Computed values

optB88-vdW gives ordered Sn0.875Si0.125C (P3m1) a volume of 17 Å³ per atom. DFT (PBE) gives Sr2ZrPbO6 (P4mm) (at the lattice parameters of Sr2ZrTiO6) (remark: doubtful) a hole mass (harmonic mean over directions) of 0.874 m_e. DFT (PBEsol) gives LiBiHf2O6 (R3) an energy of formation of -2.7 eV per atom. rev-vdW-DF2 predicts that InBN2 (P-6m2) has a density of states within about 0.2 eV of the Fermi level of 0.116 states/eV per atom.